Calculated properties

At the DFT-r2SCAN level, the O PKA in InGaZnO4 (layered, Ga/Zn ordered, cell edges b < a < c, bound to 1 Ga and 3 In, 182 atoms in the cell, 0 K, PKA direction [-1 0.49 -0.37] (60° from the nearest bond direction), aimed 0.8 Å wide of the Zn atom 3.7 Å ahead, one 20.6 eV recoil trajectory) (remark: not checked against measurements; may be off, as a trajectory didn't conserve energy well; may depend on the k-points and the cell's size) shows a potential energy over the perfect crystal's (at the trajectory's highest frame) of 16.61 eV.
At the PBEsol on r²SCAN geometries level, the As PKA in AlAs [F-43m] (E_PKA = 29.7 eV, one run, T = 0 K, 144 atoms, CN = 4 (Al), initial velocity along [-0.2 -1 -0.57], 29° off the PKA→bonded neighbor vector, impact parameter b = 1.2 Å to Al 2.1 Å ahead) (remark: not checked against measurements) shows a potential energy over the perfect crystal's (at the trajectory's highest frame) of 20.59 eV.
According to HSE06 on r²SCAN geometries, the F PKA in AlF3 (176-atom α-AlF3 supercell at 0 K, knock-on atom bonded to 2 Al, direction [0.76 0.24 -1 0.91], angle to nearest bond 28°, miss distance 0.7 Å at the F atom 5.0 Å ahead, single MD run after a 46.9 eV kick) (remark: not checked against measurements) has a potential energy over the perfect crystal's (at the trajectory's highest frame) of 30.75 eV.